DFT results

Crystal	Case	Theory	Remark	Result
V_O + 2 H near the a-HfO₂/a-InGaZn₄O₇ interface	1.8 Å into the amorphous HfO2 from interface 1	hybrid DFT (HSE06)	one site in one model; one charge is only metastable; the passivant doesn't stay bonded at the defect; this method missed its lab check	E(+4/+2) − EV, with EV of amorphous InGaZn₄O₇ 3.10 eV
V_O near the a-Al₂O₃/a-InGaZn₄O₇ interface	4.1 Å into the amorphous Al2O3 from interface 1, at a site bonded to 3 Al	hybrid DFT (HSE06)	one site in one model; one charge is only metastable; not converged with the cell's size; this method missed its lab check	E(+1/0) − EV, with EV of amorphous InGaZn₄O₇ 2.90 eV; depth of the (+1/0) defect level below the conduction band edge of amorphous InGaZn₄O₇ -0.43 eV; E(+1/0) − EV, with EV of amorphous Al₂O₃ 2.99 eV; depth of the (+1/0) defect level below the conduction band edge of amorphous Al₂O₃ 2.45 eV